Simulation summary

At the PBE+D3(BJ) level, In3GaSe4 (P3m1) (+1.5% uniaxial strain along [1-100], other dimensions held) shows a mean distance to the nearest neighbour of 2.622 Å, a shortest distance from Ga to its first shell of neighbours of 2.544 Å and a longest distance from Ga to its first shell of neighbours of 2.631 Å. According to DFT (PBE), ScTaTi4 (F-43m) (constrained to the ScTaV4 lattice) has a mean distance to the nearest neighbour of 2.698 Å and a mean distance from the Ti site to its 6 nearest neighbours of 2.563 Å. According to r2SCAN meta-GGA, HfCoCuAl (Pmm2) (constrained to the TiCoCuAl lattice) has a mean distance to the nearest neighbour of 2.379 Å and a mean distance from the Hf site to its 12 nearest neighbours of 2.686 Å. At the DFT (PBEsol) level, InScN2 (P-4m2) (constrained to the GaScN2 lattice) shows a mean distance to the nearest neighbour of 2.009 Å and a mean distance from the In site to its 4 nearest neighbours of 2.058 Å.